| Compound | Space group | Method | Remark | Electron effective mass [m_e] |
|---|---|---|---|---|
| orthorhombic InTlFrCl3 | Cmmm, #65 | TASK | - | 0.62 |
| orthorhombic HgAg2SiS2Se2 | Fmm2, #42 | TASK | - | 0.20 |
| Ba2CdO3 | Immm | r²SCAN | doubtful | 0.61 |
| hexagonal ZnCsP | P-6m2, #187 | PBEsol+D3(BJ)+SOC | - | 0.15 |